Simulation summary

At the PBEsol level, ordered AlP0.25As0.25Sb0.5 (space group R3m, No. 160) shows a harmonic mean of the directional hole effective masses of 0.238 m_e, a Voigt–Reuss–Hill shear modulus of 33.91 GPa, an isotropic Young's modulus in the Voigt–Reuss–Hill (VRH) scheme of 86.34 GPa, an elastic stiffness coefficient c11 of 113.5 GPa and an elastic stiffness coefficient c12 of 39.38 GPa.
According to r2SCAN, ordered Hg0.25Mg0.75S0.25Te0.75 (space group Amm2, No. 38) has a harmonic mean of the directional hole effective masses of 0.381 m_e.
At the LDA level, Ag5BrI4 (space group I4/mmm) shows a harmonic mean of the directional hole effective masses of 0.494 m_e.
According to LDA, IrTeI (space group P3m1, No. 156) has a harmonic mean of the directional hole effective masses of 0.609 m_e.
At the r2SCAN level, ordered Mg0.5Cd0.25Zn0.25O (space group R3m, No. 160) shows a harmonic mean of the directional hole effective masses of 1.170 m_e.
According to SCAN+rVV10, Zr2Ir2BiSb (space group P-4m2) has a harmonic mean of the directional hole effective masses of 0.274 m_e.
According to PBEsol, Ba3SiSe2S2O (space group Cm, No. 8) (remark: doubtful) has a harmonic mean of the directional hole effective masses of 0.674 m_e.
According to TM, lithium indium oxide (LiInO2) (space group R3m, No. 160) (remark: doubtful) has a harmonic mean of the directional hole effective masses of 1.102 m_e.
According to rev-vdW-DF2, ScClIBr (space group C2, No. 5) has a harmonic mean of the directional hole effective masses of 1.050 m_e and a highest Γ-point phonon frequency of the simulation cell of 314.1 1/cm.
At the PBEsol level, ordered NaLaSe1.5S0.5 (space group Cm, No. 8) (remark: doubtful) shows a harmonic mean of the directional hole effective masses of 1.314 m_e.
At the PBEsol level, NaLaIn2Br6 (space group R3) shows a harmonic mean of the directional hole effective masses of 2.606 m_e, a Voigt–Reuss–Hill shear modulus of 3.85 GPa, an isotropic Young's modulus in the Voigt–Reuss–Hill (VRH) scheme of 10.62 GPa, an elastic stiffness coefficient c11 of 24.15 GPa and an elastic stiffness coefficient c12 of 18.04 GPa.
At the LDA level, CaLi2OS (space group P4/mmm, No. 123) shows a harmonic mean of the directional hole effective masses of 0.689 m_e.